DFT results

- Ti5Cr [Cmmm]: PET-OMat-S (machine-learned potential) bulk modulus 109 GPa
- LaAlSn [P-6m2]: HSE06 ΔHf -0.7 eV per atom
- KBSiS4 [I-4]: LAK computed lowest direct band-gap energy E_dir 4.269 eV
- silver metaborate (AgBO2) [C2/m]: N12 ΔHf -1.6 eV per atom